DFT results

r²SCAN+D4 predicts that germanium monosulfide (R-3m, #166) has a shear modulus of 21 GPa and a Young's modulus of 52 GPa.
DFT-r2SCAN predicts that MgSn3Sb4 (Pm-3m) has a shear modulus of 20 GPa and a Young's modulus of 54 GPa.
r²SCAN+rVV10 predicts that PbTe3 (P4/mmm, #123) has a shear modulus of 14 GPa and a Young's modulus of 39 GPa.
DFT-r2SCAN predicts that Co2Fe5 (R-3m, #166) has a shear modulus of 109 GPa and a Young's modulus of 276 GPa.
DFT-r2SCAN predicts that Ti4NbN5 (I4/m) has a shear modulus of 192 GPa and a Young's modulus of 475 GPa.
DFT-r2SCAN predicts that SmBiTe (P4/nmm) has a shear modulus of 34 GPa and a Young's modulus of 86 GPa.
r²SCAN+rVV10 predicts that As3GeIn4 (I-42m, #121) has a shear modulus of 16 GPa and a Young's modulus of 45 GPa.
DFT-r2SCAN gives GeTeTi (P4/nmm, #129) a shear modulus of 32 GPa and a Young's modulus of 76 GPa.